With DFT-r2SCAN, we obtain for an O atom (bonded to 1 In, 1 Ga and 1 Zn; 2.50 Å from the defect) at interstitial H (charge +1; as a hydroxyl; nearest metals Zn at 2.2 Å, Ga at 2.5 Å, In at 2.6 Å, In at 2.9 Å and In at 2.9 Å) in amorphous mixed oxide of indium, gallium and zinc in the atomic proportions 3:1:2 (remark: such values missed their lab check; a learned potential made the glass) a NQCC C_Q for ¹⁷O of 5.12 MHz and a quadrupolar asymmetry of 0.61.

With DFT-r2SCAN, we obtain for an O atom (bonded to 3 In; 3.54 Å from the defect) at an O vacancy holding one H (charge +1; as H on metal; the missing O was bonded to 1 In and 2 Zn; nearest metals Zn at 1.8 Å, In at 2.2 Å, Zn at 2.9 Å, Ga at 3.1 Å and Ga at 3.2 Å) in low-density a-InGaZnO4 model with ρ = 5.24 g·cm⁻³ (remark: such values missed their lab check; a learned potential made the glass) a NQCC C_Q for ¹⁷O of 4.84 MHz and a quadrupolar asymmetry of 0.60.

With HSE06 on r2SCAN geometries, we obtain for an O atom (bonded to 2 In and 2 Zn; 3.03 Å from the defect) at an O vacancy (charge +2; the missing O was bonded to 4 In; nearest metals In at 2.3 Å, In at 2.5 Å, In at 2.6 Å, In at 2.7 Å and Zn at 3.2 Å) in amorphous In-Zn oxide (In:Zn = 5:1) (remark: such values missed their lab check; a learned potential made the glass; the sign means little, as η is near 1) a NQCC C_Q for ¹⁷O of -2.32 MHz.

Calculations on an O atom (bonded to 2 In and 1 Zn; 3.80 Å from the defect) at an O vacancy (charge +2; the missing O was bonded to 2 In and 2 Zn; nearest metals Zn at 1.8 Å, Zn at 2.1 Å, In at 2.3 Å, In at 2.7 Å and Ga at 3.3 Å) in amorphous mixed oxide of indium, gallium and zinc in the atomic proportions 2:1:1 with LAK on r2SCAN geometries (remark: such values missed their lab check; a learned potential made the glass; includes a lasting rearrangement of the glass; the sign means little, as η is near 1) yield a NQCC C_Q for ¹⁷O of 1.50 MHz.

Calculations on an O atom (bonded to 3 In and 1 Ga; to 2 In and 1 Ga without the defect; 2.56 Å from the defect) at interstitial H (charge -1; as a hydroxyl; nearest metals Ga at 2.4 Å, In at 2.6 Å, In at 2.7 Å, In at 3.2 Å and In at 3.2 Å) in amorphous mixed oxide of indium, gallium and zinc in the atomic proportions 2:2:1 with HSE06 on r2SCAN geometries (remark: such values missed their lab check; a learned potential made the glass; metals trap two of the electrons, and in HSE06 such forms are almost never as stable as charge +1; includes a lasting rearrangement of the glass; the sign means little, as η is near 1) yield a NQCC C_Q for ¹⁷O of -5.05 MHz.

With LAK on r2SCAN geometries, we obtain for an O atom (bonded to 1 In and 3 Ga; to 1 In and 2 Ga without the defect; 2.91 Å from the defect) at an O vacancy holding two H (charge 0; as two H on metals; the missing O was bonded to 3 Ga; nearest metals Ga at 1.8 Å, Ga at 2.0 Å, Ga at 2.4 Å, Ga at 2.8 Å and Zn at 3.2 Å) in amorphous mixed oxide of indium, gallium and zinc in the atomic proportions 1:4:1 (remark: such values missed their lab check; a learned potential made the glass) a NQCC C_Q for ¹⁷O of 4.79 MHz.

Calculations on an O atom (bonded to 3 Ga at 1.85 to 1.98 Å) in non-crystalline In-Ga oxide of metal composition In:Ga = 1:2 (quenched, defect-free, sample ID 2) with DFT-r2SCAN (remark: such values missed their lab check; a learned potential made the glass) yield a NQCC C_Q for ¹⁷O of 6.54 MHz and a quadrupolar asymmetry of 0.49.

With LAK on r2SCAN geometries, we obtain for an O atom (bonded to 3 Ga; 3.47 Å from the defect) at an O vacancy (charge 0; the missing O was bonded to 3 Ga; nearest metals Ga at 1.5 Å, Ga at 1.7 Å, Ga at 2.0 Å, Ga at 2.8 Å and Ga at 3.1 Å) in Ga2O3 in the amorphous phase (remark: such values missed their lab check; a learned potential made the glass) a NQCC C_Q for ¹⁷O of -4.15 MHz.

With DFT-r2SCAN, we obtain for an O atom (bonded to 1 In, 1 Ga and 1 Zn; 3.50 Å from the defect) at an O vacancy holding two H (charge 0; as two H on metals; the missing O was bonded to 2 In and 2 Zn; nearest metals In at 2.2 Å, In at 2.2 Å, Zn at 2.6 Å, Zn at 3.1 Å and In at 3.7 Å) in amorphous mixed oxide of indium, gallium and zinc in the atomic proportions 2:1:2 (remark: such values missed their lab check; a learned potential made the glass) a NQCC C_Q for ¹⁷O of 4.12 MHz and a quadrupolar asymmetry of 0.39.

With DFT-r2SCAN, we obtain for an O atom (bonded to 3 In and 1 Ga; 3.01 Å from the defect) at an O vacancy holding two H (charge +2; as one H on metal and a hydroxyl; the missing O was bonded to 3 In and 1 Ga; nearest metals In at 2.1 Å, Ga at 2.1 Å, In at 2.4 Å, In at 2.6 Å and In at 3.3 Å) in non-crystalline In-Ga oxide of metal composition In:Ga = 2:1 (remark: such values missed their lab check; a learned potential made the glass) a NQCC C_Q for ¹⁷O of 2.45 MHz and a quadrupolar asymmetry of 0.44.

With r2SCAN with semicore states, we obtain for an O atom (bonded to 3 Ga at 1.84 to 1.88 Å) in non-crystalline Ga-Zn oxide of metal composition Ga:Zn = 2:1 (quenched, defect-free, sample ID 2) (remark: such values missed their lab check; a learned potential made the glass) a NQCC C_Q for ¹⁷O of 5.79 MHz.

With LAK on r2SCAN geometries, we obtain for an O atom (bonded to 2 In, 1 Ga and 1 Zn; 3.94 Å from the defect) at an O vacancy holding one H (charge +1; as H on metal; the missing O was bonded to 1 In, 1 Ga and 2 Zn; nearest metals Zn at 1.9 Å, Zn at 1.9 Å, In at 2.3 Å, Ga at 2.9 Å and Ga at 3.6 Å) in amorphous mixed oxide of indium, gallium and zinc in the atomic proportions 1:1:2 (remark: such values missed their lab check; a learned potential made the glass) a NQCC C_Q for ¹⁷O of -2.37 MHz.

Calculations on an O atom (neighbours Ga at 1.86 Å (which has 4 O), Ga at 1.91 Å (5 O), In at 2.14 Å (5 O); 2.58 Å from the defect) at interstitial H (charge -1; as H on metal; nearest metals In at 1.8 Å, Ga at 2.1 Å, In at 2.3 Å, Ga at 3.3 Å and In at 3.4 Å) in non-crystalline In-Ga oxide of metal composition In:Ga = 1:1 with LAK on r2SCAN geometries (remark: such values missed their lab check; a learned potential made the glass; usually not the lowest form at this charge) yield a NQCC C_Q for ¹⁷O of -3.65 MHz and a quadrupolar asymmetry of 0.54.

With LAK on r2SCAN geometries, we obtain for an O atom (neighbours Zn at 1.90 Å (which has 4 O), Zn at 1.91 Å (4 O), In at 2.00 Å (4 O); 3.73 Å from the defect) at an O vacancy (charge +2; the missing O was bonded to 1 Ga and 2 Zn; nearest metals Ga at 1.8 Å, Zn at 2.6 Å, Zn at 3.0 Å, Zn at 3.3 Å and Zn at 3.5 Å) in amorphous mixed oxide of indium, gallium and zinc in the atomic proportions 1:3:6 (remark: such values missed their lab check; a learned potential made the glass; includes a lasting rearrangement of the glass) a NQCC C_Q for ¹⁷O of 5.03 MHz and a quadrupolar asymmetry of 0.46.

With LAK on r2SCAN geometries, we obtain for an O atom (bonded to 3 In and 1 Ga; 2.41 Å from the defect) at an O vacancy (charge 0; the missing O was bonded to 2 In and 1 Ga; nearest metals In at 1.6 Å, In at 1.8 Å, Ga at 2.8 Å, In at 3.2 Å and In at 3.9 Å) in amorphous mixed oxide of indium, gallium and zinc in the atomic proportions 4:1:1 (remark: such values missed their lab check; a learned potential made the glass; includes a lasting rearrangement of the glass) a NQCC C_Q for ¹⁷O of 3.17 MHz.

Calculations on an O atom (bonded to 1 In and 2 Ga at 1.87 to 2.11 Å) in amorphous In-Ga-Zn oxide (In:Ga:Zn = 1:2:1) (defect-free, quenched sample 4) with r2SCAN with semicore states (remark: such values missed their lab check; a learned potential made the glass) yield a NQCC C_Q for ¹⁷O of 6.73 MHz.

Calculations on an O atom (bonded to 2 Ga and 2 Zn; 3.44 Å from the defect) at an O vacancy holding one H (charge -1; as H on metal; the missing O was bonded to 3 Ga; nearest metals Ga at 1.3 Å, Ga at 2.0 Å, Ga at 2.4 Å, Ga at 3.0 Å and Ga at 3.5 Å) in amorphous Ga-Zn oxide (Ga:Zn = 5:1) with HSE06 on r2SCAN geometries (remark: such values missed their lab check; a learned potential made the glass; metals trap two of the electrons, and in HSE06 such forms are almost never as stable as charge +1) yield a NQCC C_Q for ¹⁷O of -3.66 MHz.

With DFT-r2SCAN, we obtain for an O atom (bonded to 1 In and 2 Zn at 1.93 to 2.04 Å) in non-crystalline In-Zn oxide of metal composition In:Zn = 1:1 (quenched, defect-free, sample ID 4) (remark: such values missed their lab check; a learned potential made the glass) a NQCC C_Q for ¹⁷O of 3.93 MHz and a quadrupolar asymmetry of 0.21.

Calculations on an O atom (neighbours Ga at 1.82 Å (which has 4 O), Zn at 1.94 Å (4 O), Zn at 1.98 Å (4 O); 2.89 Å from the defect) at an O vacancy (charge +2; the missing O was bonded to 3 Ga; nearest metals Ga at 2.3 Å, Ga at 2.6 Å, Ga at 2.8 Å, Ga at 2.8 Å and Zn at 2.9 Å) in amorphous mixed oxide of indium, gallium and zinc in the atomic proportions 1:3:2 with HSE06 on r2SCAN geometries (remark: such values missed their lab check; a learned potential made the glass) yield a NQCC C_Q for ¹⁷O of 4.92 MHz and a quadrupolar asymmetry of 0.63.

Calculations on an O atom (bonded to 2 Ga and 1 Zn; 2.34 Å from the defect) at an O vacancy (charge +2; the missing O was bonded to 4 Zn; nearest metals Zn at 2.1 Å, Zn at 2.4 Å, Zn at 2.5 Å, Zn at 2.9 Å and Ga at 3.0 Å) in non-crystalline Ga-Zn oxide of metal composition Ga:Zn = 1:2 with LAK on r2SCAN geometries (remark: such values missed their lab check; a learned potential made the glass; includes a lasting rearrangement of the glass) yield a NQCC C_Q for ¹⁷O of 2.89 MHz.

Calculations on an O atom (bonded to 2 In and 1 Ga; 3.31 Å from the defect) at an O vacancy (charge +2; the missing O was bonded to 1 In and 2 Ga; nearest metals Ga at 2.1 Å, In at 2.3 Å, Ga at 2.8 Å, In at 3.4 Å and Ga at 3.4 Å) in amorphous In-Ga oxide (In:Ga = 3:1) with DFT-r2SCAN (remark: such values missed their lab check; a learned potential made the glass; includes a lasting rearrangement of the glass) yield a NQCC C_Q for ¹⁷O of 4.97 MHz and a quadrupolar asymmetry of 0.36.

Calculations on an O atom (neighbours In at 2.15 Å (which has 6 O), In at 2.22 Å (6 O), In at 2.26 Å (6 O), In at 2.34 Å (5 O); 3.87 Å from the defect) at an O vacancy (charge +2; the missing O was bonded to 3 In and 1 Zn; nearest metals In at 2.5 Å, In at 2.5 Å, In at 2.6 Å, Zn at 2.7 Å and In at 3.3 Å) in amorphous mixed oxide of indium, gallium and zinc in the atomic proportions 10:1:1 with LAK on r2SCAN geometries (remark: such values missed their lab check; a learned potential made the glass) yield a NQCC C_Q for ¹⁷O of -1.36 MHz and a quadrupolar asymmetry of 0.55.

Calculations on an O atom (bonded to 1 In, 1 Ga and 1 Zn; 1.87 Å from the defect) at an O vacancy holding two H (charge +2; as one H on metal and a hydroxyl; the missing O was bonded to 2 Ga and 1 Zn; nearest metals Ga at 1.8 Å, Zn at 1.9 Å, Ga at 2.0 Å, Ga at 3.2 Å and Ga at 3.4 Å) in amorphous mixed oxide of indium, gallium and zinc in the atomic proportions 1:1:4 with DFT-r2SCAN (remark: such values missed their lab check; a learned potential made the glass) yield a NQCC C_Q for ¹⁷O of 5.24 MHz and a quadrupolar asymmetry of 0.08.

Calculations on an O atom (bonded to 1 In and 3 Zn at 1.92 to 2.16 Å) in amorphous mixed oxide of indium, gallium and zinc in the atomic proportions 4:2:3 (quenched, defect-free, sample ID 6) with HSE06 on r2SCAN geometries (remark: such values missed their lab check; a learned potential made the glass; the sign means little, as η is near 1) yield a NQCC C_Q for ¹⁷O of -1.82 MHz.